r2SCAN ΔSCF on r2SCAN+rVV10 geometries predicts that a surface Ni atom (bonded to 6 Al and 3 Ni, and to S of the adsorbate; 0.1 Å below the adsorbate-free surface's top heavy atom) beside intact adsorbed thiophene on bare NiAl(110) (coverage 1.08 per nm²) (remark: its lab check passed, but had no case like this) has a Ni 2p3/2 BE (vs. EF, one-point calibration to experiment) of 852.86 eV, a ΔEB(Ni 2p3/2) relative to the substrate line of -0.01 eV, an initial-state Ni 2p3/2 chemical shift referenced to the substrate signal of 0.02 eV and a final-state component of the Ni 2p3/2 CLS (referenced to the substrate line) of -0.03 eV.